| Formula | System | Functional | Remark | ²⁹Si isotropic hyperfine coupling constant [MHz] | Anisotropic ²⁹Si hyperfine constant b (A∥ = a + 2b) [MHz] |
|---|---|---|---|---|---|
| zinc-blende silicon carbide | Si-site Co (Co(Si)), 3C polytype, charge 0, spin 1/2, about Cs symmetry, nucleus: Si with 4 C at 1.86 to 1.89 Å, 3.13 Å from the atom with the most spin | DD-PBE0 on HSE06 geometries | the isotropic part lacks core polarization | -19.6 | -1.70 |
| β-silicon nitride | Si-site Bi (Bi(Si)), charge -2, spin 1/2, about Cs symmetry, nucleus: Si with 4 N at 1.71 to 1.74 Å, 5.66 Å from the atom with the most spin, mean of 2 alike | r2SCAN on HSE06 geometries | the isotropic part lacks core polarization | -4.00 | -0.20 |